Simulation summary

## CuSbPCl (space group P3m1), -2.25% biaxial strain in the (0001) plane, other dimensions held
DFT-LDA results
calculated E_g^dir: 0.717 eV